First-principles data

| Formula | Symmetry | Functional | Result |
|---|---|---|---|
| monoclinic strontium lanthanum vanadium oxide Sr2LaV3O9 | C2/m | r2SCAN+U | bulk modulus 185 GPa |
| monoclinic silver rhodium fluoride AgRhF6 | P2_1/c | r2SCAN meta-GGA | shear modulus 12.1 GPa; Young's modulus 31.7 GPa; Poisson ratio 0.31; density 4.84 g/cm³; hydrostatic bulk modulus 27.1 GPa; universal anisotropy index 8.1 |
| tetragonal thallium gadolinium copper fluoride TlGdCu2F8 | I422 | r2SCAN meta-GGA | formation energy -2.69 eV per atom |
| tetragonal Ti3AuZn2 intermetallic | P4/mmm | r2SCAN meta-GGA | states at the Fermi level 0.52 per eV per atom |